Simulation summary

An In atom (with a share of the trapped electrons; neighbours O at 2.14, 2.19, 2.31 and 2.33 Å; nearest metal Zn at 2.87 Å; 5.55 Å from the defect) at interstitial H (charge -1; as a hydroxyl; nearest metals Zn at 2.4 Å, Zn at 2.5 Å, In at 2.6 Å, In at 2.6 Å and In at 2.8 Å) in amorphous In-Zn-O with In:Zn = 1:2 was studied in HSE06 ΔSCF on r2SCAN geometries (remark: not checked against measurements; a learned potential made the glass; it may ionize in a larger cell; metals trap two of the electrons, and in HSE06 such forms are almost never as stable as charge +1; includes a lasting rearrangement of the glass; without the cell's charged background, about 0.2 eV higher per unit of positive charge), where its core-level In 3d binding-energy shift (relative to its element's mean in the defect-free film) equals -0.56 eV. An In atom (with a share of the trapped electrons; neighbours O at 2.11, 2.14, 2.21, 2.24 and 2.34 Å; nearest metal In at 3.03 Å; 4.46 Å from the defect) at interstitial H (charge -1; as a hydroxyl; nearest metals Ga at 2.4 Å, In at 2.8 Å, In at 2.8 Å, Ga at 2.9 Å and Zn at 2.9 Å) in a-InGaZnO4 at a low density of 5.53 g/cm³ was studied in HSE06 ΔSCF on r2SCAN geometries (remark: not checked against measurements; a learned potential made the glass; it may ionize in a larger cell; metals trap two of the electrons, and in HSE06 such forms are almost never as stable as charge +1; includes a lasting rearrangement of the glass; without the cell's charged background, about 0.2 eV higher per unit of positive charge), where its core-level In 3d binding-energy shift (relative to its element's mean in the defect-free film) equals -0.22 eV. Within HSE06 ΔSCF, an In atom (bonded to 5 O at 2.09 to 2.21 Å; 2.5 Å from the defect's centre; 3.7 Å into the amorphous InGaZnO4 from the interface) at interstitial H (charge +1; 5.8 Å into the amorphous InGaZnO4 from the interface) in a stack of a-HfO2-coated a-InGaZnO4 (remark: atoms' shifts narrowly missed their lab check; one small model of the interface; includes a wider rearrangement of the stack) is found to have a core-level In 3d binding-energy shift (relative to the mean line inside the amorphous InGaZnO4 without the defect) of 0.41 eV. An In atom (neighbours O at 2.10, 2.13, 2.14, 2.28 and 2.37 Å; H at 1.91 Å; nearest metal Ga at 3.04 Å; 1.91 Å from the defect) at an O vacancy holding one H (charge -1; as H on metal; the missing O was bonded to 3 In and 1 Zn; nearest metals In at 2.2 Å, In at 2.2 Å, Zn at 2.3 Å, In at 2.3 Å and Ga at 3.2 Å) in amorphous In-Ga-Zn-O (In:Ga:Zn = 4:2:3) was studied in HSE06 ΔSCF on r2SCAN geometries (remark: not checked against measurements; a learned potential made the glass; it may ionize in a larger cell; metals trap two of the electrons, and in HSE06 such forms are almost never as stable as charge +1; without the cell's charged background, about 0.2 eV higher per unit of positive charge), where its core-level In 3d binding-energy shift (relative to its element's mean in the defect-free film) equals 0.19 eV. Within HSE06 ΔSCF on r2SCAN geometries, an In atom (with a share of the trapped electrons; neighbours O at 2.11, 2.13 and 2.21 Å; nearest metal In at 2.93 Å; 2.74 Å from the defect) at interstitial H (charge -1; as a hydroxyl; nearest metals Ga at 2.5 Å, Ga at 2.6 Å, In at 2.7 Å, In at 2.7 Å and In at 2.8 Å) in amorphous In-Ga-Zn-O (In:Ga:Zn = 2:1:1) (remark: not checked against measurements; a learned potential made the glass; metals trap two of the electrons, and in HSE06 such forms are almost never as stable as charge +1; includes a lasting rearrangement of the glass; without the cell's charged background, about 0.2 eV higher per unit of positive charge) is found to have a core-level In 3d binding-energy shift (relative to its element's mean in the defect-free film) of -0.16 eV. Within r2SCAN ΔSCF, an In atom (with a share of the trapped electrons; neighbours O at 2.11, 2.15 and 2.20 Å; nearest metal Ga at 2.62 Å; 1.71 Å from the defect) at an O vacancy (charge 0; the missing O was bonded to 2 In and 1 Ga; nearest metals Ga at 1.5 Å, In at 1.7 Å, In at 2.7 Å, Ga at 3.1 Å and Ga at 3.2 Å) in amorphous In-Ga oxide (In:Ga = 1:1) (remark: not checked against measurements; a learned potential made the glass) is found to have a core-level In 3d binding-energy shift (relative to its element's mean in the defect-free film) of -0.01 eV. Within r2SCAN ΔSCF, an In atom (neighbours O at 2.10, 2.21, 2.22, 2.22 and 2.33 Å; H at 1.88 Å; nearest metal Ga at 3.04 Å; 1.88 Å from the defect) at an O vacancy holding two H (charge 0; as two H on metals; the missing O was bonded to 3 In and 1 Ga; nearest metals Ga at 1.9 Å, In at 2.2 Å, In at 2.3 Å, In at 2.5 Å and In at 3.4 Å) in amorphous In-Ga-O with In:Ga = 2:1 (remark: not checked against measurements; a learned potential made the glass) is found to have a core-level In 3d binding-energy shift (relative to its element's mean in the defect-free film) of 0.40 eV. Within PBEsol ΔSCF on r2SCAN geometries, the point defect Mg_In in bixbyite indium oxide (space group Ia-3) (charge -1, on the In site with 6 O at 2.18 Å, atom: In with 6 O at 2.14 to 2.23 Å, 3.3 Å from the defect) (remark: such values missed their lab check, which had only other elements) is found to have a core-level In 3d binding-energy shift (relative to the same site in the perfect crystal) of -0.40 eV and a core-level In 3d binding-energy shift (relative to the mean over In's sites in the perfect crystal) of -0.39 eV.